First-principles data

* cubic boron monoarsenide, B-site Sb, charge state +2: r²SCAN Sb–As distance to the 4 nearest As neighbors 2.46 Å, force constant k of the Sb–As stretch (4 nearest As atoms) 12.5 eV/Å²